Calculated properties

formula  symmetry  case  method  remark  result
gas-phase ligand exchange Al(CH3CH(CH3)O)(CH3)2 + AlH3 → AlH(CH3CH(CH3)O)(CH3) + AlH2(CH3)  -  -  ωB97X-D3(BJ)  -  bond length r(Al–C) (reactant 1, reacting bond) 1.95 Å; Mayer bond order (MBO) of the reactive Al–C bond in the first reactant 1.08; Al partial charge in the first reactant (Hirshfeld scheme) 0.61 e; bond distance d(Al–H) (reactant 2, reacting bond) 1.59 Å; second-reactant Mayer bond order for the Al–H bond that undergoes reaction 0.95; Hirshfeld partial charge on the Al atom of the second reactant 0.49 e
C  Fd-3m  Sc at a substitutional site  HSE06  not checked against measurements  highest thermodynamically stable charge state 1 e; lowest stable defect charge state -1 e
AlClF2 adsorbed on Al-terminated RuAl(100)  -  -  rev-vdW-DF2  -  change in zero-point energy upon adsorption 0.03 eV; net adsorbate charge (Bader partitioning of the electron density) -0.49 e; ΔWF on adsorption, 1.07 nm² per adsorbate 0.77 eV; ω<sub>max</sub> of the adsorbate (harmonic) 543 cm⁻¹
Mg in place of one Si atom 4.6 Å below the Si-terminated NiSi2(111) surface  -  -  rev-vdW-DF2  -  z(Mg) − z(top atoms of clean surface) -4.59 Å; displacement Δr of Mg from its nominal lattice site 0.03 Å; shortest Mg–Ni distance 2.46 Å; shortest Mg–Si distance 2.70 Å; net charge on magnesium (Bader partitioning) 1.50 e; largest host-lattice atomic displacement u<sub>max</sub> 0.15 Å
TaC  Fm-3m  ruthenium atoms randomly occupying tantalum lattice sites, defect-to-lattice-site ratio 12.0:100, corresponding to 24% of the tantalum positions  r2SCAN on PBEsol geometries  -  N(E<sub>F</sub>) 0.25 states/(eV atom)
the reaction Al(EtCp)(CH3)* → Al(EtCp)* + CH3* on Al/Co-terminated CoAl(110)  -  -  harmonic transition-state theory on optB88-vdW//rev-vdW-DF2  the same calculation in rev-vdW-DF2 missed its lab check on barriers; a much lower path may exist  log10 k<sub>fwd</sub> (s⁻¹) at 200 °C -4.1; log10 k<sub>fwd</sub> (s⁻¹) at 300 °C -1.4; log10 k<sub>fwd</sub> (s⁻¹) at 400 °C 0.5; log10 of the reverse rate constant in s⁻¹ at 300 °C, per site at unit coverages -1.2
BN  F-43m  Si on B's site, charge +1, no free-carrier scattering, 1e20 defects/cm³  r2SCAN + T-matrix and Boltzmann transport  this method missed its lab check on dopants that give free carriers; the defect's scattering is probably a little low  average phonon-defect relaxation rate 1/τ at 3 THz, force-constant change only 0.014 ns⁻¹; average phonon-defect relaxation rate 1/τ at 4 THz, force-constant change only 0.048 ns⁻¹; average phonon-defect relaxation rate 1/τ at 6 THz, force-constant change only 0.27 ns⁻¹; average phonon-defect relaxation rate 1/τ at 8 THz, force-constant change only 0.98 ns⁻¹; average phonon-defect relaxation rate 1/τ at 12 THz, force-constant change only 6.5 ns⁻¹; average phonon-defect relaxation rate 1/τ at 16 THz, force-constant change only 32 ns⁻¹
otherwise clean Si(001)-2×1 with rebonded SB steps  -  reaction H* + H* → H2(g) (recombinative desorption) at the two atoms of the upper terrace's last dimer (Ge-H and Ge-H), 4.73 nm² cell  transition-state theory on HSE06-D3(BJ)//r2SCAN+rVV10  r2SCAN+rVV10 missed its lab check on barriers; the steps were kept buckled, though a level form with spins is lower in some methods  lg(k/s⁻¹) at 400 °C -0.1; lg(k/s⁻¹) at 600 °C 3.1; lg(k/s⁻¹) at 800 °C 5.2; lg(k/s⁻¹) at 1000 °C 6.6
isolated Rh adatom on H-covered Ru(0001) (1 ML H, fcc sites)  -  -  transition-state theory on rev-vdW-DF2  the same calculation in r2SCAN+rVV10 missed its lab check on barriers; it has partly or wholly broken a bond of the surface; the prefactor is assumed, and may be tenfold off  hopping rate per path in the easiest direction at 25 °C 920000 s⁻¹; hopping rate per path in the easiest direction at 100 °C 2.7e+07 s⁻¹; hopping rate per path in the easiest direction at 250 °C 1.4e+09 s⁻¹; hopping rate per path in the easiest direction at 400 °C 1.3e+10 s⁻¹
diamond cubic Si  Fd-3m  Ga on Si's site next to interstitial F, charge 0, atom: Si with 1 F at 1.66 Å and 3 Si at 2.33 Å, 1.7 Å from the defect  PBEsol ΔSCF on r2SCAN geometries  such values missed their lab check; one k-point can split like atoms by about 0.3 eV; the frozen core may make Si's shifts 10 to 20% too large  Si 2p core-level shift relative to the perfect crystal 0.99 eV
BHCl<sub>2</sub>/W(110) adsorption system  -  -  optB88-vdW//rev-vdW-DF2  the same calculation in rev-vdW-DF2 missed its lab check  adsorption energy E<sub>ads</sub> (negative = bound) -2.34 eV; ΔE<sub>form</sub> with HCl, BH<sub>3</sub> and H<sub>2</sub> gases as the energy reference -4.12 eV
wurtzite AlN  -  substitutional O impurity at the N site paired with a substitutional O impurity at the N site, charge -2, atom: O with 3 Al at 1.74 to 1.87 Å, part of the defect  r2SCAN  leaves out electrons in basins with no nucleus  O Bader charge q (ground state) -1.69 e
gas-phase dissociative ionization e⁻ + NiH(acac) → Ni(acac)⁺ + H + 2 e⁻  -  acac: acetylacetonato  PBE0-D3(BJ)//ωB97X-D3(BJ)  not checked against measurements  thermodynamic threshold energy at 0 K 9.47 eV
SiIN(CH<sub>3</sub>)<sub>2</sub>(ads) → SiN(CH<sub>3</sub>)<sub>2</sub>(ads) + I(ads) on Si-terminated TaSi<sub>2</sub>(10-12)  -  -  harmonic transition-state theory on optB88-vdW//rev-vdW-DF2  the same calculation in rev-vdW-DF2 missed its lab check on barriers  log10 k<sub>fwd</sub> (s⁻¹) at 200 °C 8.1; log10 k<sub>fwd</sub> (s⁻¹) at 300 °C 9.0; log10 k<sub>fwd</sub> (s⁻¹) at 400 °C 9.6
the reaction Al(C2H5)2(Cp)* → Al(C2H5)(Cp)* + C2H5* on Al/Ni-terminated NiAl(110)  -  -  rev-vdW-DF2  -  transition-state Al–C bond length for the bond being broken 2.58 Å; imaginary frequency of the transition state (magnitude, rigid slab) 55 cm⁻¹; q<sub>ads</sub>(TS), net Bader charge -0.13 e; ZPE correction to E<sub>a</sub>,fwd 0.03 eV
ZrSiO<sub>4</sub>  I4<sub>1</sub>/amd  substitutional Y impurity at the Zr site, lowest-energy structure taken separately for each charge  HSEsol  the supercell may bias an open shell's anisotropy; not checked against measurements  minimum principal component of the elastic dipole tensor for q = 0 (positive = expansive) 10.7 eV; second-largest principal component of the elastic dipole tensor for charge state 0 (positive if the defect expands the lattice) 13.6 eV; elastic dipole tensor, max. principal value (q = 0, > 0 for expansion) 16.6 eV